transition-state theory on r2SCAN+rVV10 gives the etch step (*Si)GeHCl2 + HF(g) → *SiH + GeHCl2F(g) (HF breaking the last Ge-Si back bond) on H-covered Si(111) with one adatom bound to each topmost Si (lateral cell size: 1.15 nm²) (remark: this method missed its lab check on barriers) a log10 of the rate of crossing the barrier in s⁻¹ (from the gas at 1 Torr, per free site, 25 °C) of -25.0, a log10 of the rate of crossing the barrier in s⁻¹ (from the gas at 1 Torr, per free site, 250 °C) of -13.1, a log10 of the rate of crossing the barrier in s⁻¹ (from the gas at 1 Torr, per free site, 600 °C) of -6.6, a log10 of the rate constant of crossing the barrier in s⁻¹ (from the adsorbed state, 25 °C) of -20.2, a log10 of the rate constant of crossing the barrier in s⁻¹ (from the adsorbed state, 250 °C) of -6.6 and a log10 of the rate constant of crossing the barrier in s⁻¹ (from the adsorbed state, 600 °C) of 0.6.
r2SCAN+rVV10 predicts that TiO$_2$:Sc (rutile, 2 Sc_Ti + 1 V_O in 8 f.u.) (min-energy config. found, (110) film, 0% biaxial strain, SG Imm2) (remark: not checked against measurements; for one orientation of the dopants) has a mean bond length of Ti of 1.913 Å, a shortest bond of Ti of 1.762 Å, an effective coordination number of Ti of 5.2, a largest displacement of Ti from its ideal site of 0.41 Å, a mean bond length of Sc of 2.101 Å and a shortest bond of Sc of 2.078 Å.